Simulation summary

r2SCAN meta-GGA predicts that Sc2AlSnC in P4/mmm, No. 123 has an unscreened intraband plasma energy of 4.21 eV, an unscreened plasma energy (minimum over polarisation directions) of 4.12 eV, a lowest bulk plasmon energy of 16.21 eV, a solar-weighted absorptance of an optically thick sample of 49 %, a T_vis of a 10 nm film of 25 % and a width of the hyperbolic region of 0.00 eV.
r2SCAN meta-GGA gives Y4PdIn12 in Im-3m, No. 229 an Y 4d PDOS at E_F (states/eV/Y atom) of 0.32, a Pd 4d PDOS at E_F (states/eV/Pd atom) of 0.079, an In 5s PDOS at E_F (states/eV/In atom) of 0.054 and an In 5p PDOS at E_F (states/eV/In atom) of 0.13.
r2SCAN meta-GGA predicts that ScHf2Ru3 in P4/mmm, No. 123 has a N(E_F) with SOC of 0.31 per eV per atom and an E_coh with spin-orbit coupling of 6.54 eV per atom.
r2SCAN+U gives ScMoF6 in Fm-3m, No. 225 an avg. spin mag. moment per Mo (own + induced) of 3 Bohr magnetons.
r2SCAN meta-GGA predicts that HfCrB4 in Pbam, No. 55 has a magnitude of m_s(Cr) with SOC of 1.16 Bohr magnetons and a total spin moment (SOC included) of 1.23 μB per formula unit.
r2SCAN meta-GGA gives Sr2RhIrAl4 in Amm2, No. 38 an imaginary part of the dielectric constant due to interband transitions at 0.5 eV of 62, an imaginary part of the dielectric constant due to interband transitions at 0.75 eV of 38, an imaginary part of the dielectric constant due to interband transitions at 1 eV of 27, an imaginary part of the dielectric constant due to interband transitions at 1.25 eV of 22, an imaginary part of the dielectric constant due to interband transitions at 1.5 eV of 17 and an imaginary part of the dielectric constant due to interband transitions at 2 eV of 6.6.
r2SCAN meta-GGA predicts that ScFe2Si2 in I4/mmm has a g(E_F) of 0.35 per eV per atom.
r2SCAN+rVV10 gives C6H8CdN10O2 in Fdd2, No. 43 a main component V_zz of the EFG tensor at Cd of -9.79 ×10²¹ V/m², a quadrupole asymmetry parameter for cadmium of 0.76, a main component V_zz of the EFG tensor at O of -14.8 ×10²¹ V/m², a quadrupole asymmetry parameter for oxygen of 0.29, an unsigned quadrupole coupling constant (QCC) of O of 9.16 MHz and an O NQR frequency ν_NQR (highest line) of 2.70 MHz.
r2SCAN meta-GGA predicts that Ti4ZnAlO2 in P-6m2, No. 187 has a shortest Ti–O distance of 2.12 Å, a shortest Ti–Zn distance of 2.76 Å and a shortest Ti–Al distance of 2.77 Å.
r2SCAN meta-GGA gives Ga2Ge2O7 in C2/m, No. 12 an energy offset between the first and second valence bands of 0.02 eV.
r2SCAN meta-GGA gives ZrTiRh2 in P4/mmm, No. 123 a width of the hyperbolic region of 0.00 eV and a ⟨ε_2^inter⟩ (800–2500 nm) of 38.
r2SCAN meta-GGA gives La2RuPd3Ge4 in P-4m2 a CIELAB lightness L* of 77, an a* coordinate in CIELAB color space of 2, a CIELAB b* (+ yellow, − blue) of 5 and a CIELAB chroma C* of 5.
r2SCAN meta-GGA gives SrZr(PO4)2 in P-1, No. 2 a density-of-states mass of conduction electrons of 7.8 m_e, an effective conduction band density of states (300 K) of 5.5e+20 cm^-3, an energy separation between the two lowest conduction bands of 0.05 eV, a hole effective mass m_h* of 5.4 m_e, a valence-band density-of-states effective mass of 5.2 m_e and a valence band effective density of states N_v at room temperature of 2.9e+20 cm^-3.
r2SCAN+U+rVV10 predicts that NiPNO5 in Pmn2_1, No. 31 has a ⟨q_Bader⟩(Ni) of 1.40 e, a ⟨q_Bader⟩(P) of 3.86 e, a ⟨q_Bader⟩(N) of 0.81 e and a ⟨q_Bader⟩(O) of -1.22 e.
r2SCAN+rVV10 gives (BBrCl2)(BBr3) in Pm an effective mass of electrons at an angle of 4° to [101] of 1.9 m_e, an effective mass of electrons at an angle of 4° to [10−1] of 2.0 m_e and an effective electron mass in the b direction of 13 m_e.
HSE06 hybrid DFT gives SrMgPaN3 in P2_1/m, No. 11 a theoretical E_gap of 3.08 eV.
r2SCAN+rVV10 gives C18H24F12N8NiP2 in P-1, No. 2 a volume of 9.3 A^3/atom.
r2SCAN+rVV10 predicts that SrSiAs2 in C2/c, No. 15 has a shortest Si–As distance of 2.33 Å and a shortest Sr–As distance of 3.07 Å.
r2SCAN meta-GGA predicts that BaPt2SnSb in P2_1/m, No. 11 has a shortest Pt–Sb distance of 2.71 Å, a shortest Pt–Sn distance of 2.72 Å and a shortest Ba–Pt distance of 3.21 Å.
r2SCAN meta-GGA gives Sr3Ge2N2 in P2_1/m, No. 11 a C46 of -3.9 GPa.
r2SCAN+U predicts that Ca3MnO4 in Cmmm, No. 65 has a b-axis hole effective mass of 1.6 m_e, a hole effective mass along c of 2.8 m_e and a m_h* along a of 3.3 m_e.
r2SCAN meta-GGA predicts that BaSeO3 in P21/c has a theoretical E_gap of 4.63 eV.
r2SCAN meta-GGA gives Zr10GaSb6 in P-31m, No. 162 a main component V_zz of the EFG tensor at Ga of -3.44 ×10²¹ V/m², a quadrupole asymmetry parameter for gallium of 0.00, an unsigned quadrupole coupling constant (QCC) of Ga of 14.2 MHz, a Ga NQR frequency ν_NQR (highest line) of 7.10 MHz, a main component V_zz of the EFG tensor at Sb of 7.84 ×10²¹ V/m² and a quadrupole asymmetry parameter for antimony of 0.78.
r2SCAN+U+rVV10 predicts that RbWCl6 in C2/c, No. 15 has a largest sphere-integrated spin magnetisation of 0.64 Bohr magnetons, a mean spin-splitting energy over the uppermost 1 eV of the occupied bands of 0.051 eV, an average spin splitting within 1 eV above the conduction band minimum of 0.038 eV and an altermagnetic stabilisation energy, min E_other − min E_AM of -0.1 meV per magnetic atom.
r2SCAN meta-GGA gives Y3Mn2Ga9 in Immm, No. 71 a number of electrons in occupied 4d states per Y atom of 2.2, an occupied Y 4d band center relative to the Fermi level of -2.67 eV, a number of electrons in occupied 3d states per Mn atom of 5.7, an occupied Mn 3d band center relative to the Fermi level of -2.83 eV, a number of electrons in occupied 4s states per Ga atom of 1.0 and an occupied Ga 4s band center relative to the Fermi level of -7.23 eV.
r2SCAN meta-GGA predicts that ScNb3S6 in P6_322, No. 182 has an ab-plane hole mass of 0.33 m_e and a hole effective mass along c of 0.34 m_e.
r2SCAN+rVV10 gives C18H16CdN14O2 in P-1, No. 2 an effective mass of electrons at an angle of 9° to [011] of 1.9 m_e, an effective electron mass at 12° to the a direction of 18 m_e and an effective mass of electrons at an angle of 19° to [01−1] of 36 m_e.
r2SCAN meta-GGA gives Gd2GeO4(CO3) in P-1 a shortest C–O distance of 1.28 Å, a shortest Ge–O distance of 1.73 Å and a shortest Gd–O distance of 2.26 Å.
r2SCAN meta-GGA gives Y4SnGeN in Cmcm, No. 63 a number of electrons in occupied 4s states per Ge atom of 1.4, an occupied Ge 4s band center relative to the Fermi level of -8.54 eV, a number of electrons in occupied 4p states per Ge atom of 3.3, an occupied Ge 4p band center relative to the Fermi level of -2.27 eV, a number of electrons in occupied 2p states per N atom of 4.1 and an occupied N 2p band center relative to the Fermi level of -4.11 eV.
r2SCAN+rVV10 gives Tl2AgIrCl6 in Fm-3m, No. 225 a theoretical E_gap of 1.12 eV.
r2SCAN meta-GGA predicts that Mg2Ni2Ga in Immm, No. 71 has a number of electrons in occupied 3d states per Ni atom of 9.0, an occupied Ni 3d band center relative to the Fermi level of -1.81 eV, a number of electrons in occupied 4s states per Ga atom of 1.5, an occupied Ga 4s band center relative to the Fermi level of -6.87 eV, a number of electrons in occupied 4p states per Ga atom of 3.0 and an occupied Ga 4p band center relative to the Fermi level of -3.45 eV.
r2SCAN meta-GGA predicts that Mg2MnPt9 in P4/mmm, No. 123 has a g(E_F) of 0.79 per eV per atom.